With ωB97X-D3(BJ), we obtain for gaseous MoOBr3 (name: tribromooxomolybdenum) a lowest Hirshfeld atomic spin density among the Br atoms of 0.07 and a most positive spin population of an individual bromine atom from Hirshfeld analysis of 0.12.